First-principles data

HSE06 gives F_O–Nb_Hf in monoclinic HfO2 (P2_1/c) (charge -1, spin 1/2, on the O site with 3 Hf at a mean 2.08 Å, about C1 symmetry, nucleus: Hf with 7 O at 2.01 to 2.29 Å, 4.01 Å from the atom with the most spin) (remark: hardly checked against measurements for such a metal; this charge is never the stable one; the isotropic part lacks core polarization) an A_iso(¹⁷⁷Hf) of 6.31 MHz and an axial part (A∥ − A_iso)/2 of the ¹⁷⁷Hf hyperfine tensor of 0.20 MHz.
r2SCAN gives MgZnO2:Zr (Pmc2₁, No. 26) with Zr substituting for 3.12% of the Mg (6.6×10²⁰ cm⁻³) (chemically ordered alloy, periodic neutral impurities, r2SCAN lattice of the undoped host, spin-orbit coupling neglected) (remark: not checked against measurements) an energy of the lowest VBM-derived level in the doped crystal relative to the undoped VBM of -0.054 eV, a spectral weight w of the lowest-lying state split from the VB edge of 28 %, a doping-induced shift of the second-lowest VBM-derived level of 0.033 eV and a spectral weight carried by the second-lowest component of the split valence band maximum of 56 %.
harmonic transition-state theory on r2SCAN+rVV10//rev-vdW-DF2 gives the reaction Ru(CH2CHCH2)2(cod)* → Ru(CH2CHCH2)(cod)* + CH2CHCH2* on Ru(0001) precovered with 7.5 O per nm² (1.59 nm² cell, cod: 1,5-cyclooctadiene) (remark: the same calculation in rev-vdW-DF2 missed its lab check on clean surfaces' barriers; the saddle is mainly another motion than the bond's breaking; may be too fast, as any rise to the separated fragments isn't counted) a log10 kf(200 °C) in s⁻¹ of -1.4, a log10 kf(300 °C) in s⁻¹ of 1.2 and a log10 kf(400 °C) in s⁻¹ of 3.0.
r2SCAN-D4//ωB97X-D3(BJ) gives the gas-phase formation of Nb(NH2)4F and HF from Nb(NH2)3F2 and NH3 by protonolysis (remark: the same calculation in ωB97M-V missed its lab check on transition metals' reaction enthalpies) an enthalpy of reaction at 298 K of 107.8 kJ mol⁻¹.
rev-vdW-DF2 predicts that the reaction Rh(MeCp)(chd)* + O* → Rh(MeCp)* + cyclo[CH(O)CHCH2CH2CHCH]* on Rh(100) (chd: 1,3-cyclohexadiene) (remark: this method missed its lab check; an adsorbed state has a lower form, perhaps behind a barrier; the path may rise further; only an estimate, as no saddle converged) has an activation energy relative to the separately adsorbed reactants of 0.66 eV.
optB86b-vdW on r2SCAN geometries gives vacancy-mediated hafnium diffusion in trigonal CW2 (P-31m) (W-site substitutional–vacancy pair, vacancy also on the W site) (remark: not checked against measurements) a solute–vacancy binding energy (positive = attractive) of 0.08 eV.
r2SCAN gives a Ga atom (bonded to 4 O; to 5 O without the defect; 2.11 Å from the defect) at an O vacancy (charge +2; the missing O was bonded to 2 In and 1 Ga; nearest metals Ga at 2.1 Å, In at 2.2 Å, In at 2.3 Å, In at 3.2 Å and Zn at 3.3 Å) in amorphous In-Ga-Zn oxide (In:Ga:Zn = 3:1:1) (remark: such values missed their lab check; a learned potential made the glass; includes a lasting rearrangement of the glass; the sign means little, as η is near 1) a ⁷¹Ga quadrupolar coupling constant C_Q of 7.9 MHz and an asymmetry parameter of the nuclear quadrupole interaction of 0.97.
harmonic transition-state theory on optB88-vdW//rev-vdW-DF2 gives the reaction AlH2(EtCp)* → AlH2* + (EtCp)* on Al/Ru-terminated RuAl(110) (remark: the same calculation in rev-vdW-DF2 missed its lab check on barriers; an adsorbate's ring lies on the surface, and has nearly left its metal; close to its periodic image, so may depend on the cell's size; the barrier may be too low, as DFT didn't follow the whole path) a log10 kf(200 °C) in s⁻¹ of -0.3, a log10 kf(300 °C) in s⁻¹ of 2.1 and a log10 kf(400 °C) in s⁻¹ of 3.8.